Computed values

| crystal | space group | system | functional | remark | result |
|---|---|---|---|---|---|
| FePt2Co6 | C2/m | - | PBEsol+DMFT | - | highest long-lived on-site d-electron moment in the paramagnetic (PM) phase 2.130 μB; largest instantaneous d-electron local moment 2.560 μB |
| dicesium pentasulfide | C2/m | - | HSE | - | calculated direct gap Eg,dir 2.355 eV |
| Ag2 Ca1 Se4 | I4₁/a | P = 4 GPa | r²SCAN | - | calculated direct gap Eg,dir 1.113 eV |
| Al1 Fe1 Mn1 W1 | F-43m | - | GGA-PBEsol | without LO-TO splitting | ω_max(Γ) 359 cm-1 |